Within LAK on r2SCAN geometries, a Zn atom (with a share of the trapped electrons; neighbours O at 1.95, 1.96 and 2.07 Å; nearest metal Zn at 2.45 Å; 1.98 Å from the defect) at an O vacancy holding one H (charge -1; as H on metal; the missing O was bonded to 1 Ga and 3 Zn; nearest metals Zn at 1.7 Å, Ga at 1.9 Å, Zn at 1.9 Å, Zn at 2.0 Å and Zn at 3.5 Å) in amorphous oxide of Ga and Zn in the atomic ratio 1:2 (remark: such values missed their lab check; a learned potential made the glass; it may ionize in a larger cell; metals trap two of the electrons, and in HSE06 such forms are almost never as stable as charge +1) is found to have a ⁶⁷Zn NMR quadrupolar coupling parameter C_Q of 18.4 MHz and a quadrupolar asymmetry parameter η$_Q$ of 0.42.
The ligand transfer F* + SiCl2(CH3)2 → Cl* + SiFCl(CH3)2, which hands Cl to a top Zn atom (originally bonded to 4 F and 1 O) on fluorinated wurtzite ZnO(10-10), with 11.9 F per nm² (1.34 nm² cell) was studied in HSE06-D3(BJ)//r2SCAN+rVV10 (remark: r2SCAN+rVV10 missed its lab check on barriers; a higher saddle may lie on the way; a more strongly bound state lies off this path; the surface is metastable, as it has a lower form), where its highest overall barrier between any state and a later state, with the desorption step counted equals 0.63 eV.